Simulation summary

tetragonal zinc selenide in P4/nmm, #129; PBE+D4; energy relative to the zinc blende structure: 167.7 meV/atom
hexagonal gallium phosphide in P63/mmc, #194; GGA-PBE (remark: doubtful: it includes the strain energy of another functional's geometry); energy relative to the zinc blende structure: 408.4 meV/atom